{"compound": "the rock-salt ZrN(001) / fcc Rh(111) junction", "system": "listed from the bottom up, matched at 3:5 surface cells, strained by up to 1.2%, each crystal's close-packed rows turned from the last one's by 14°", "method": "DFT-r2SCAN", "remark": "this method missed its lab check; an idealized interface; it has moments that may be an artifact", "work of adhesion per unit area for rhodium atop ZrN [J/m2]": 2.89}
{"compound": "Ir(111) under a methylated silica monolayer that faces it with 2 methyl groups and 2 hydroxyl groups per Si8O12 cell", "system": "model low-k film", "method": "RPBE+D4", "remark": "not checked against measurements; an idealized interface; its dispersion energy is unsure", "Wad [J/m2]": 0.341}
{"compound": "coincidence interface of Ru(0001) with Ti-terminated TiN(111)", "system": "commensurate 16:13 interface supercell, rotated 13.9°, TiN strained 0.3%/0.3%", "method": "DFT-PBEsol", "remark": "the same calculation in r2SCAN missed its lab check; an idealized interface", "Wad [J/m2]": 5.34}
{"compound": "coincidence interface of B20 CoSi(001) with Ti-terminated TiN(111)", "system": "commensurate 6:15 interface supercell, rotated 0°, TiN strained 1.5%/-2.4%", "method": "DFT-r2SCAN", "remark": "this method missed its lab check; an idealized interface; the interface was relaxed in a higher electronic state", "Wad [J/m2]": 3.92}